First-principles data

1L-BiOBr in contact with Fe(110) was studied in r2SCAN+rVV10, where its energy per unit area to separate the interface into unrelaxed slabs equals 0.626 J m-2, its interfacial separation d_int equals 2.45 angstrom, its work function Φ of the contact equals 5.04 eV and its sheet-induced vacuum level shift equals -0.756 eV.